DFT results

crystal & space group & case & theory & remark & surface energy per unit area [J/m^2] \\
\hline
(100)-oriented CdLiCsTe₂ surface & No. 119 & film thickness 9.2 Å & DFT (PBEsol) & - & 0.35 \\
(100)-oriented ZnAcPO surface & No. 129 & film thickness 6.1 Å & r2SCAN+D3(BJ) & doubtful: it includes the strain energy of another functional's geometry & 1.19 \\
(110)-oriented Al₇Ti₃ surface & No. 12 & film thickness 7.5 Å & EAM (force field) & - & 1.14 \\
LaRhPdSbAs & P4/nmm & (100) surface, 17.9 Å film & HSE06 hybrid DFT & doubtful: it includes the strain energy of another functional's geometry & 1.14 \\
(10-10)-oriented Pt₃Te₂ surface & No. 155 & film thickness 7.8 Å & DFT (PBEsol) & - & 0.79 \\
(110)-oriented ZnNiHfMg surface & No. 216 & film thickness 6.7 Å & vdW-DF-cx & doubtful: it includes the strain energy of another functional's geometry & 1.97 \\
(010)-oriented RhMg₂Ca surface & No. 62 & film thickness 7.8 Å & HSE06 hybrid DFT & doubtful: it includes the strain energy of another functional's geometry & 0.83 \\
(010)-oriented Mo₃WTa surface & No. 8 & film thickness 4.5 Å & PET-OMAD-S (machine-learned potential) & - & 2.98 \\
(110)-oriented Ga₂PdRu surface & No. 225 & film thickness 4.3 Å & r2SCAN+SOC & doubtful: it includes the strain energy of another functional's geometry & 1.39 \\
(101)-oriented SnHf₅Sb₂ surface & No. 140 & film thickness 10.0 Å & HSE06 hybrid DFT & doubtful: it includes the strain energy of another functional's geometry & 1.30 \\
(110)-oriented AlCsSe₂ surface & No. 40 & film thickness 11.0 Å & PET-MAD-S 1.6+D3(BJ) (machine-learned potential) & - & 0.52 \\
(001)-oriented Ag₃Au₂ surface & No. 71 & film thickness 21.5 Å & EAM (force field) & - & 0.99 \\
(100)-oriented CuUPO surface & No. 129 & film thickness 3.7 Å & PBEsol+SOC & doubtful: the cells may be in different spin or electronic states, so their differences needn't come from the stated change & 1.41 \\
NiTe (nickel(II) telluride) & No. 160 & (11-20) facet, film thickness 20.7 Å & r2SCAN+rVV10+SOC & doubtful: it includes the strain energy of another functional's geometry & 0.73 \\
(100)-oriented RhMnBaP₂ surface & No. 119 & film thickness 3.9 Å & HISS & doubtful: it includes the strain energy of another functional's geometry & 0.15 \\
(100)-oriented Nb₇Ti surface & No. 139 & film thickness 6.9 Å & HSEsol & doubtful: it includes the strain energy of another functional's geometry & 2.37 \\
(010)-oriented Cd₂OS surface & No. 8 & film thickness 7.7 Å & DFT-LDA & doubtful: it includes the strain energy of another functional's geometry & 0.62 \\
(010)-oriented Mg₂BaS₃ surface & No. 71 & film thickness 10.3 Å & r2SCAN meta-GGA & - & 0.47 \\
(100)-oriented PtVNb₆ surface & No. 139 & film thickness 6.8 Å & r2SCAN meta-GGA & - & 2.34 \\
(001)-oriented CuCo₆ surface & No. 12 & film thickness 14.7 Å & MACE-MPA-0 (machine-learned potential) & - & 2.67 \\
(001)-oriented CuZrGe surface & No. 62 & film thickness 7.3 Å & PET-OMat-S (machine-learned potential) & - & 1.81 \\
(110)-oriented Mo₂Nb surface & No. 139 & film thickness 11.2 Å & HSE06 hybrid DFT & doubtful: it includes the strain energy of another functional's geometry & 3.08 \\
ZrB₁₂ (zirconium dodecaboride) & No. 225 & (001) facet, film thickness 3.7 Å & DFT (PBEsol) & - & 3.90 \\
(0001)-oriented Ru₃Nb surface & No. 194 & film thickness 6.5 Å & HSE06 hybrid DFT & doubtful: it includes the strain energy of another functional's geometry & 2.45 \\